Simulation summary

At the ωB97M-V/SMD//B3LYP-D4 with no outer waters level, the uncharged aqueous species [MoO<sub>2</sub>(C<sub>2</sub>HO<sub>4</sub>)<sub>2</sub>(H<sub>2</sub>O)] (distorted octahedral, singlet, ligand bound by 3 carboxyl O, protonated at carboxyl O ×2; ligand, in any protonation state: oxalate) shows a lowest Wiberg bond order from Mo to the ligand's carboxyl O of 0.20, a highest Wiberg bond order from Mo to the ligand's carboxyl O of 0.53, a Wiberg bond order from Mo to oxo of 1.85 and a Wiberg bond order from Mo to water of 0.21.